InGaZnO4 (P2/m), Li-for-Zn substitution paired with an O-site vacancy, Ga and Zn ordered in rows, charge +1, on the O site with 1 Zn at 1.98 Å and 3 In at 2.15 to 2.17 Å | DFT (r2SCAN) | QTAIM charge of a single Zn atom 3.9 Å away from the defect centre 1.33 e | QTAIM charge of a single Ga atom 4.1 Å away from the defect centre 1.89 e | QTAIM charge of a single O atom 4.3 Å away from the defect centre -1.30 e | QTAIM charge of a single O atom 4.5 Å away from the defect centre -1.30 e